[HSE06 on r2SCAN geometries] amorphous InZnO_x (In/Zn = 1/2), O atom (bonded to 2 In and 2 Zn; to 3 In and 1 Zn without the defect; 2.25 Å from the defect) at an O vacancy holding one H (charge +1; as H on metal; the missing O was bonded to 1 In and 3 Zn; nearest metals Zn at 1.7 Å, Zn at 2.0 Å, Zn at 2.3 Å, In at 2.8 Å and In at 3.1 Å) (remark: such values missed their lab check; a learned potential made the glass; includes a lasting rearrangement of the glass; the sign means little, as η is near 1): ¹⁷O C_Q = -2.55 MHz
[LAK on r2SCAN geometries] amorphous multicomponent oxide with In, Ga and Zn cations in a mole ratio of 1:4:1, O atom (bonded to 1 In and 2 Ga; 3.02 Å from the defect) at an O vacancy (charge 0; the missing O was bonded to 1 In, 1 Ga and 1 Zn; nearest metals Ga at 1.5 Å, In at 1.8 Å, Zn at 2.5 Å, Ga at 3.3 Å and Ga at 3.5 Å) (remark: such values missed their lab check; a learned potential made the glass): ¹⁷O C_Q = 6.41 MHz
[LAK on r2SCAN geometries] amorphous GaZnO_x (Ga/Zn = 1/5), O atom (bonded to 4 Zn at 1.94 to 2.09 Å), quenched structure 6, no defects (remark: such values missed their lab check; a learned potential made the glass): ¹⁷O C_Q = 1.77 MHz
[LAK on r2SCAN geometries] amorphous InZnO_x (In/Zn = 1/1), O atom (bonded to 1 In and 2 Zn at 1.88 to 2.04 Å), quenched structure 5, no defects (remark: such values missed their lab check; a learned potential made the glass): ¹⁷O C_Q = 3.29 MHz